Simulation summary

Within r2SCAN, tetragonal MgSn2Y2 [P4/mbm, no. 127] is found to have a density of 5.53 g/cm³, an energy above competing phases of 15 meV/atom, a cohesive energy of 4.03 eV/atom and a states at Fermi level of 0.30 per eV per atom.

Within r2SCAN, rhombohedral mercuric hexafluorosilicate [R-3, no. 148] is found to have a density of 5.71 g/cm³, an energy above competing phases of -21 meV/atom and a cohesive energy of 4.04 eV/atom.

NaBaNiF7 [P-1] (no spin) was studied in r2SCAN+U, where its density equals 3.57 g/cm³.

Within r2SCAN, orthorhombic GeLaPd [Pmmn, no. 59] is found to have a density of 8.02 g/cm³, a cohesive energy of 4.98 eV/atom and a states at Fermi level of 0.509 per eV per atom.

cubic Na3O3Sb [I-43m, no. 217] was studied in r2SCAN, where its density equals 3.74 g/cm³, its energy above competing phases equals -51 meV/atom and its cohesive energy equals 3.74 eV/atom.

Within r2SCAN+rVV10, tetragonal As2BaCaNa2 [P4/nmm, no. 129] is found to have a density of 3.80 g/cm³, an energy above competing phases of 47 meV/atom and a cohesive energy of 3.15 eV/atom.

TbNiBi [F-43m] was studied in r2SCAN, where its density equals 10.57 g/cm³ and its energy above competing phases equals -16 meV/atom.

Within r2SCAN+rVV10, cubic actinium nitride [Fm-3m, no. 225] is found to have a density of 9.54 g/cm³, an energy above competing phases of -165 meV/atom and a cohesive energy of 5.67 eV/atom.

CaGa2O4 [Fd-3m] was studied in r2SCAN, where its density equals 4.93 g/cm³ and its cohesive energy equals 5.10 eV/atom.

Within r2SCAN+rVV10, PbTiO3 [Fd-3m] is found to have a density of 7.55 g/cm³, an energy above competing phases of 213 meV/atom, a cohesive energy of 5.70 eV/atom and a states at Fermi level of 0.41 per eV per atom. As measured, PbTiO3 (P4mm) has a density of 7.9 g/cm³ (single crystal).

Zr2GaAl2Sn [Pmma] was studied in r2SCAN, where its density equals 6.02 g/cm³, its energy above competing phases equals 139 meV/atom, its cohesive energy equals 4.54 eV/atom and its states at Fermi level equals 0.45 per eV per atom.

orthorhombic Ca5S8Sn2 [Immm, no. 71] was studied in r2SCAN, where its density equals 3.12 g/cm³, its energy above competing phases equals 36 meV/atom and its cohesive energy equals 4.47 eV/atom.

KHTe [R3m] was studied in r2SCAN+rVV10, where its density equals 3.09 g/cm³, its energy above competing phases equals 52 meV/atom and its cohesive energy equals 2.54 eV/atom.

Within r2SCAN, trigonal Bi2O6Sr [P-31m, no. 162] is found to have a density of 6.91 g/cm³, an energy above competing phases of 21 meV/atom and a cohesive energy of 4.06 eV/atom.

Within r2SCAN+rVV10, tetragonal Cl7NbTa2 [I4/mmm, no. 139] is found to have a density of 4.86 g/cm³, an energy above competing phases of 42 meV/atom and a cohesive energy of 4.80 eV/atom.

cubic AlBe4Ni [F-43m, no. 216] was studied in r2SCAN, where its density equals 3.74 g/cm³, its energy above competing phases equals -46 meV/atom, its cohesive energy equals 4.21 eV/atom and its states at Fermi level equals 0.21 per eV per atom.

Zn5O2(PO4)2 [P21/c] was studied in r2SCAN, where its density equals 4.76 g/cm³ and its cohesive energy equals 4.38 eV/atom.

trigonal H2PtSr2 [P-3m1, no. 164] was studied in r2SCAN, where its density equals 5.74 g/cm³ and its cohesive energy equals 3.42 eV/atom.

LuScN2 [R-3m] was studied in r2SCAN, where its density equals 8.35 g/cm³, its energy above competing phases equals 22 meV/atom and its cohesive energy equals 6.59 eV/atom.

Within PBE, BaIrSi3 [I4mm] is found to have a density of 7.04 g/cm³, an energy above competing phases of 18 meV/atom, a cohesive energy of 5.12 eV/atom and a states at Fermi level of 0.36 per eV per atom.

Within r2SCAN, Zr2Si2AsTe [I4/mmm] is found to have a density of 5.58 g/cm³, an energy above competing phases of 37 meV/atom, a cohesive energy of 5.16 eV/atom and a states at Fermi level of 0.24 per eV per atom.

Within r2SCAN, YTi2Si [Cmcm] is found to have a density of 4.45 g/cm³, an energy above competing phases of 21 meV/atom, a cohesive energy of 5.07 eV/atom and a states at Fermi level of 0.62 per eV per atom.

tetragonal Ir2Si2U [P4/nmm, no. 129] (nonmagnetic calculation) was studied in r2SCAN, where its density equals 13.78 g/cm³, its cohesive energy equals 6.65 eV/atom and its states at Fermi level equals 0.775 per eV per atom.

Within r2SCAN, orthorhombic Ga2Pd6Pr3 [Immm, no. 71] is found to have a density of 9.04 g/cm³, an energy above competing phases of 38 meV/atom and a states at Fermi level of 0.49 per eV per atom.

Within PBE, La2Cu2Ag [I4/mmm] is found to have a density of 7.18 g/cm³, a cohesive energy of 3.65 eV/atom and a states at Fermi level of 1.05 per eV per atom.

tetragonal Al6BaLa [P4/nmm, no. 129] was studied in r2SCAN, where its density equals 3.80 g/cm³, its energy above competing phases equals 43 meV/atom, its cohesive energy equals 3.78 eV/atom and its states at Fermi level equals 0.30 per eV per atom.

Within r2SCAN+rVV10, tetragonal hafnium silicate [I41/amd, no. 141] is found to have a density of 6.99 g/cm³, an energy above competing phases of -50 meV/atom and a cohesive energy of 7.33 eV/atom. Experimentally, it has a density of 7 g/cm³ (tetragonal, 298 K).

Ca3Mg2Sb2Te2 [R-3m] was studied in r2SCAN, where its density equals 4.06 g/cm³, its energy above competing phases equals 5 meV/atom and its cohesive energy equals 3.49 eV/atom.

TlGaO2 [R32] was studied in r2SCAN, where its density equals 8.13 g/cm³, its energy above competing phases equals -17 meV/atom and its cohesive energy equals 4.22 eV/atom.

Within r2SCAN+rVV10, trigonal AsInO6Sn [P312, no. 149] is found to have a density of 6.61 g/cm³ and a cohesive energy of 4.61 eV/atom.

Within r2SCAN, rhombohedral Ag4H2Pd9Sr4 [R-3m, no. 166] is found to have a density of 8.07 g/cm³, a cohesive energy of 3.61 eV/atom and a states at Fermi level of 0.25 per eV per atom.

Within r2SCAN, AgAlO2 [Pna21] is found to have a density of 5.44 g/cm³, an energy above competing phases of 83 meV/atom and a cohesive energy of 5.14 eV/atom.